First-principles data

- an O vacancy near the interface of amorphous La2O3 on amorphous HfO2, 0.5 Å into the amorphous HfO2 from interface 1, total charge 0, reaction: the O vacancy + H2 → 2 H on its cations: r2SCAN+rVV10 (remark: one path at one site in one model; may include a change elsewhere in the stack; a lower spin state wasn't relaxed; not checked against measurements) ETS relative to neutral site + H2(g) 1.41 eV
- (111)-oriented CaF2 surface, reaction CaBr2* → Ca vacancy + CaBr2(g) at a top Ca atom (originally bonded to 7 F), 1.52 nm² cell: RPBE//r2SCAN+rVV10 (remark: not checked against measurements; a state may be metastable) desorption energy of the etching product 4.11 eV
- pentatitanium trisilicide (No. 193), V_Si–Ar complex: r2SCAN (remark: not checked against measurements) log10 of the vacancy-to-host-atom ratio at which half of the argon is trapped at 100 °C -12.3, log10 of the vacancy-to-host-atom ratio at which half of the argon is trapped at 400 °C -7.5, log10 of the vacancy-to-host-atom ratio at which half of the argon is trapped at 800 °C -5.3
- hydrogenated amorphous carbon (a-C:H, 36 at.% H, C96H54 cell), reaction C=C + HBr → C(Br)-CH of one molecule with one C=C bond, mean over 3 typical bonds: rev-vdW-DF2 on r2SCAN+rVV10 geometries (remark: barely checked against measurements; the glass is a bond-switching model; probably about 0.2 eV too low, to judge by coupled cluster on molecules; many such bonds gave no path) energy of the activated complex relative to the free gas and the bare glass 1.69 eV
- reactant complex of the gas-phase abstraction TaH3Cp2 + CH3 → TaH2Cp2 + CH4, doublet: PW6B95-D3(BJ)//ωB97X-D3(BJ) (remark: not checked against measurements; strong spin-orbit coupling is left out) ΔH_298 with respect to the isolated reactants -7.5 kJ/mol
- 4H-silicon carbide (No. 186), complex of interstitial C and Si-site B (C_i–B_Si), in its lowest form at each charge: HSE06 (remark: not checked against measurements) V_rel (q = 0) 2.7 Å^3, formation energy sensitivity to equibiaxial tensile strain in the (001) plane for the defect with charge 0, ∂E_form/∂ε -83 meV/%, strain derivative of the defect formation energy for uniaxial stress along [100] (tensile strain positive), charge state 0, minimum over defect orientations -97 meV/%, rate of change of the formation energy with uniaxial-stress tensile strain along [100], q = 0, highest value over orientations 95 meV/%
- Al on Si's site near the interface of SiO2 on the polar faces of 4H-SiC, 0.6 Å into the 4H-SiC from interface 1, the Si face, (0001), of 4H-SiC against SiO2: r2SCAN (remark: one site in one model; the same calculation in HSE06 missed its lab check) thermodynamic charge-state transition energy (0/-1) measured from the valence band top of 4H-SiC 0.12 eV
- amorphous In-Ga-Zn oxide (In:Ga:Zn = 1:3:2), Ga atom (bonded to 4 O; 3.79 Å from the defect) at an O vacancy (charge +2; the missing O was bonded to 2 Ga; nearest metals Ga at 1.6 Å, Ga at 2.7 Å, Zn at 2.8 Å, Ga at 3.1 Å and In at 3.5 Å): r2SCAN (remark: not checked against measurements; a learned potential made the glass; includes a lasting rearrangement of the glass; without the cell's charged background, about 0.2 eV higher per unit of positive charge; with the core hole its sign may differ) Ga 1s BE shift (initial state only) vs. mean Ga BE of the defect-free film 0.42 eV, initial-state ΔBE(Ga 1s) vs. the same atom without the defect 0.15 eV
- Ge-Ge bond cleavage in Ge(OH)3-GeH3 (a cluster model of germanium) by NH2O⁻ in aqueous solution, 3 further explicit waters, etchant at 1 mol/L, associative path: LC-ωPBE-D3(BJ)/SMD//B3LYP-D4 (remark: this method missed its lab check; ωB97M-V's barriers for Ge and SiGe are far above those from measured etch rates) effective activation Gibbs energy at 25 °C (maximum rise above the lowest preceding minimum, reactants included) 97.3 kJ/mol, log10 of the per-bond transition state theory rate in s⁻¹ at 25 °C in 1 M etchant -4.3
- gallium arsenide, N interstitial (N_i), charge 0, C2v symmetry, atom: the defect's N, with 1 As and 2 Ga as neighbours: r2SCAN highest single-atom vibrational wavenumber with all other atoms frozen 721 cm-1, Einstein wavenumber along the intermediate principal axis (all other atoms fixed) 656 cm-1, ν̃_E (softest axis, all other atoms fixed) 141 cm-1
- amorphous In-Ga-Zn oxide (In:Ga:Zn = 1:1:4), Zn atom (bonded to 4 O; to 3 O without the defect; 3.87 Å from the defect) at an O vacancy with one H 3.8 Å away (charge -1; as H on metal; the missing O was bonded to 1 In, 1 Ga and 2 Zn; the metals nearest to the vacant site are Zn at 1.6 Å, In at 1.6 Å, Zn at 2.1 Å, Zn at 2.4 Å and Ga at 2.9 Å): HSE06 on r2SCAN geometries (remark: such values missed their lab check; a learned potential made the glass; it may ionize in a larger cell; metals trap two of the electrons, and in HSE06 such forms are almost never as stable as charge +1) ⁶⁷Zn quadrupolar coupling constant C_Q 31.7 MHz
- zinc-blende InP (F-43m), Tc on In's site, net spin 2 μB at charge +2 and 1 μB at charge +1: DD-r2SCAN (remark: such barriers missed their lab check, and real ones can be far lower) ΔEb for hole capture, q = +1 (classical, from potential energy curves along the configuration coordinate) 0.00 eV, Marcus barrier for hole capture in charge state +1 0.00 eV
- a-In–Ga–Zn–O with cation ratio In:Ga:Zn = 2:1:1, O atom (bonded to 3 In and 1 Ga; 3.37 Å from the defect) at an O vacancy with one H 2.3 Å away (charge -1; as H on metal; the missing O was bonded to 1 In, 1 Ga and 1 Zn; the metals nearest to the vacant site are Ga at 1.6 Å, In at 1.8 Å, Zn at 2.6 Å, Zn at 2.9 Å and Ga at 3.4 Å): HSE06 on r2SCAN geometries (remark: such values missed their lab check; a learned potential made the glass; metals trap two of the electrons, and in HSE06 such forms are almost never as stable as charge +1) ¹⁷O quadrupolar coupling constant C_Q -2.49 MHz
- free-standing (110) slab of nonpolar orthorhombic (Pbcn) Hf0.5Zr0.5O2 with 4 cation layers, indexed on a 5.0 × 5.7 × 5.2 Å cell, Hf and Zr in alternate planes, with 2 H2O taken up on each face per 39 Å² cell: r2SCAN+rVV10 (remark: not checked against measurements; sensitive to the arrangement of H; the k-mesh can miss a band edge) E_vac − E_CBM(bulk) averaged over both faces 2.21 eV
- a free-standing (010) film of 10 cation layers cut from θ (C2/m) Al2O3, indexed on a 11.8 × 2.9 × 5.6 Å cell, with 3 HF taken up on each face per 64 Å² cell: r2SCAN+rVV10 (remark: the same calculation in HSE06 missed its lab check; sensitive to the arrangement of H; the k-mesh can miss a band edge) ionization energy from the bulk VBM averaged over both surfaces 8.27 eV
- gaseous Pd(OH)(dmap), name: (1-dimethylamino-2-propoxo)(hydroxo)palladium: r2SCAN-D4//ωB97X-D3(BJ) Eel(S = 1) − Eel(S = 0) 0.24 eV